Computed values

Q: What does r2SCAN give for the Ti-Pd-Al compound Ti₂PdAl₃ (P6₃/mmc, hexagonal)?
A: The maximum local magnetic moment is 1.00 μB, the magnetic polarization J is 0.32 T, the unsigned degree of spin polarisation at EF is 28 % and the E(lowest non-FM order) − E(FM) is 13 meV per magnetic atom.